Computed values

Sc-Au-In compound ScAuIn [P-62c, No. 190] by r²SCAN → Au–In nearest-neighbor distance 2.78 angstrom, Sc–Au nearest-neighbor distance 2.91 angstrom
strontium hafnium vanadium oxide Sr3Hf2VO9 [C2/m, No. 12] by r²SCAN+U → V–O nearest-neighbor distance 1.85 angstrom, Hf–O nearest-neighbor distance 2.04 angstrom, Sr–O nearest-neighbor distance 2.68 angstrom